At the HSE06 level, Ga1 Mg2 Zr1 in I4/mmm, no. 139 shows a theoretical band gap of 0.0 eV.

At the PET-MAD-S 1.6 (machine-learned potential) level, Ca1 Cl6 Rb1 Sb1 in P312, no. 149 (remark: without LO-TO splitting) shows a top optical phonon of 259 cm⁻¹.

According to HSE12s, B2 Mn5 in C2/c, no. 15 (uniaxially strained by +2% along [010]) has a theoretical band gap of 0.0 eV.

According to PBEsol, Ga4 Hf5 in P6₃/mcm, no. 193 (at the lattice parameters of Hf₅Al₄) has a bulk modulus of 113 GPa.

According to r2SCAN, B1 Ni1 Ta1 in Cmcm, no. 63 (pressure: 4 GPa) has a lattice constant a of 3.249 Å, a lattice constant b of 13.15 Å, a lattice constant c of 3.039 Å, a density of 12.81 g/cm³, a mean distance to the nearest neighbour of 2.127 Å and a shortest distance from B to its first shell of neighbours of 1.783 Å.

At the PET-OMat-S (machine-learned potential) level, scandium niobate in P4̄m2, no. 115 (remark: without LO-TO splitting) shows a top optical phonon of 629 cm⁻¹.

At the r2SCAN level, Si2 Sn1 in Pm, no. 6 shows an energy of formation of 0.1 eV per atom.

At the PBEsol level, Al2 La1 Pt1 in Cmcm, no. 63 shows a volume of 21 Å³ per atom.

At the PET-OMat-S (machine-learned potential) level, TiV3Sn2Ge2 in P3m1 shows a shear modulus (Hill average) of 44.90 GPa, a Young's modulus (Hill average) of 118.3 GPa, an elastic constant C11 of 131.0 GPa, an elastic constant C12 of 85.25 GPa, an elastic constant C13 of 98.32 GPa and an elastic constant C33 of 156.3 GPa.

At the optB86b-vdW level, Rh1 Sn2 in I4/mcm, no. 140 (-1% isotropic strain within the (110) plane) shows a theoretical band gap of 0.0 eV. When unstrained Rh1 Sn2 (C16, I4/mcm) is measured, the band gap is 0 eV (a metal, no gap).

According to HSE06, Ni1 Pd1 Si4 Ti2 in Pm, no. 6 (-3.6% [010] uniaxial strain, lateral dimensions fixed) has a theoretical band gap of 0.0 eV.

According to rSCAN, ScAl6GaN8 in P3m1 (+3.6% uniaxial strain along [0001]) has a median energy of the optical transitions of 8.523 eV, an energy relative to the unstrained cell of 14.11 meV/atom and a uniaxial stress, positive in tension of 11.86 GPa.